First-principles data

| compound | symmetry | theory | result |
|---|---|---|---|
| pseudo-hollandite TlCr5Se8 | - | HSE | calculated band gap 0.9 eV |
| monoclinic KAlP4O12 | C2/m, monoclinic | r²SCAN | formation energy -2.5 eV/atom |